DFT results

| Compound | Functional | Adatom–O bond length (shortest) at the most stable site [Å] | Adatom z coordinate at its ground-state site, with the clean surface's topmost atom at z = 0 [Å] | Bader partial charge at the energetically preferred site [e] | Absolute Hirshfeld spin moment of the adatom at its most stable site [Bohr magnetons] |
|---|---|---|---|---|---|
| isolated Pd adatom on clean m-ZrO2(-111) | r²SCAN+rVV10 | 2.25 | 0.59 | 0.08 | 0.00 |